Computed values

Ru4Ir [P-3m1] by LDA (VWN) => density of states within about 0.2 eV of the Fermi level 0.831 states/eV per atom
rhombohedral Cd$_3$InAlO$_6$ [R3m], at 10 gigapascals by PBEsol => volume 13.1 Å³ per atom